With r2SCAN with spin–orbit coupling, we obtain for RaH$_4$S$_3$ (space group Pmc2$_1$, #26) a r2SCAN band gap with spin-orbit coupling of 4.14 eV.
Calculations on RaGa2Te4 (space group I422) with r2SCAN with spin–orbit coupling yield a r2SCAN band gap with spin-orbit coupling of 0.63 eV.
With r2SCAN with spin–orbit coupling, we obtain for TlCrO4Br (space group C2/m) a r2SCAN band gap with spin-orbit coupling of 1.73 eV.
With r2SCAN with spin–orbit coupling, we obtain for SrCl2F2 (space group C2/m) a r2SCAN band gap with spin-orbit coupling of 3.25 eV.